DFT (PBEsol) gives the point defect Sn_V^{0} in V2FeNiSn2 [I-42d, tetragonal] (24-atom supercell) (remark: doubtful: the moment doesn't fit the electron count, so bands are partly filled on this k-mesh) a net spin moment of the cell of 0.589 μB and a largest spin moment on one atom of 0.217 μB.
DFT (r2SCAN) predicts that the point defect Cu_Pt in RuPtNi2Al4 [P4/mmm, tetragonal] (site fraction 1/4) has a density of states within about 0.4 eV of the Fermi level of 0.373 states/eV per atom.
hybrid DFT (HSE06) gives the (110) surface of Fe4IrAl5 [P4/mmm] (8.2 Å film) (remark: doubtful: it includes the strain energy of another functional's geometry) a surface energy of 1.05 J/m2.
v2-sregTM gives the point defect Cd_Mg in MgHfBi [I4/mmm, tetragonal] (10% Cd-doped) a density of states within about 0.4 eV of the Fermi level of 0.455 states/eV per atom.
DFT (PBEsol) gives the point defect La_Sr^{0} in Sr2LaSbO6 [P2_1/c, monoclinic] (relative to the pure elements, supercell of 40 atoms) (remark: doubtful: the cell isn't fully relaxed) a defect formation energy of 0.49 eV.
PET-OMat-S (machine-learned potential) gives the point defect Ir_Co in Ni2In-type MnCoGe (site fraction 1/12) a substitution energy of 0.12 eV.
hybrid DFT (HSE06) gives CuSbSe(100) surface [Pmn2_1, orthorhombic] (3.8 Å thick film) a calculated band gap of 0.75 eV.
r2SCAN+D3(BJ)-ATM gives Pd substituting for In in YInO3 [P63cm] (1 in 6) a substitution energy of 4.37 eV.